With r²SCAN, we obtain for the tetragonal dichromium boride(101) surface (film thickness 11.4 Å) a mean nearest-neighbor separation of 2.114 Å, a film thickness (nucleus to nucleus) of 9.978 Å and a smallest interatomic separation of 1.974 Å.